First-principles data

HSE06 hybrid DFT predicts that substitutional nitrogen (N_O) near the interface in an amorphous HfO2-on-InGa3Zn2O8 stack, both layers amorphous (1.5 Å into the amorphous InGa3Zn2O8 from interface 1, at a site bonded to 2 Ga + 1 Hf) (remark: one site in one model; this method missed its lab check) has an isotropic N-14 hyperfine coupling of the atom with the most spin (charge state +2) of 31.8 MHz.
HSE06 hybrid DFT gives substitutional nitrogen (N_O) near the interface in an amorphous HfO2-on-InGaZn4O7 stack, both layers amorphous (0.7 Å into the amorphous HfO2 from interface 2, at a site bonded to 3 Hf) (remark: one site in one model; its depth differs with its charge; this method missed its lab check) an isotropic N-14 hyperfine coupling of the atom with the most spin (charge state +3) of 16.1 MHz.